HSE06 + SOC predicts that mobile holes (h⁺) in SrYAgTe2Se (#63) has a highest power factor normalised by the relaxation time at room temperature with a Seebeck coefficient of magnitude no less than 100 microvolts per K of 5.0 ×10¹⁰ W/(m K² s).